## Pt2SSe3, neutral antisite S on the Pt sublattice (next to 1 S and 5 Se) in a sheet, 24-atom host supercell
PBEsol results
calculated largest energy gap near the Fermi level: 0.904 eV
calculated energy of the lowest unoccupied state relative to the highest occupied state: 0.904 eV

## SrAuAg2 (space group R3m), Mg substituting for Ag (10-fold site), 1 in 16
PBEsol results
ΔE_sub: -0.2 eV

## rhombohedral titanium gallium oxide (TiGaO3) (space group R3c)
r²SCAN results
ρ: 5.359 g cm⁻³
mean NN distance: 1.946 Å
lattice parameter a: 5.091 Å
c: 13.71 Å
avg. distance from Ga to its 6 NNs: 2.029 Å
avg. distance from Ti to its 6 NNs: 2.050 Å

## cubic iridium bismuth telluride (IrBiTe) (space group P213), (001)-oriented surface, 6.5 Å thin film
PBEsol results
surface energy σ: 0.9 J m⁻²